| crystal | theory | length of the breaking Mo-N bond in the transition state [Å] | ν_imag of the transition state (magnitude, slab frozen) [cm-1] | net adsorbate charge at the transition state from Bader analysis [e] | zero-point energy correction to the forward activation energy [eV] |
|---|---|---|---|---|---|
| splitting of surface-bound MoO₂NBr into surface-bound MoO₂Br and one nitrogen adatom on the (001) face of beta-Mo₂N terminated by molybdenum and nitrogen | rev-vdW-DF2 | 3.22 | 161 | -1.92 | -0.02 |